pyrite palladium diselenide, at 3 GPa
functional: PET-MAD-S 1.6 (machine-learned potential)
H − H(1T): 24.53 meV atom⁻¹

HfSe2 in P63/mmc, at 2 GPa
functional: PET-OMAD-S (machine-learned potential)
remark: doubtful: it includes the strain energy of another functional's geometry
H − H(1T): 141.1 meV atom⁻¹

titanium(IV) selenide (TiSe₂) in P6₃/mmc, at 2 GPa
functional: PBE+D3(BJ)
H − H(1T): 140.0 meV atom⁻¹